Computed values

Compound; Symmetry; Method; ΔH_f [eV per atom]
PbHgS2; P4/mmm, #123; DFT-LDA; -0.36
Ge2SnC2; Imm2, #44; r²SCAN+rVV10; 0.76